| formula | space group | case | functional | result |
|---|---|---|---|---|
| hexagonal gallium nitride | - | complex of a Mg dopant on a Ga site and a Sc dopant on a Ga site, Cs geometry, charge q = -1 | HSE06 at r2SCAN's lattice | average Mg–N bond length over 4 bonds to the defect Mg 2.039 Å |
| β-silicon nitride | P6_3/m | complex of a Hf dopant on a Si site and a Mg dopant on a Si site, charge state -2, C1 symmetry, close to Cs | r2SCAN meta-GGA | average Mg–N bond length over 4 bonds to the defect Mg 1.932 Å; total spin magnetic moment 0 Bohr magnetons |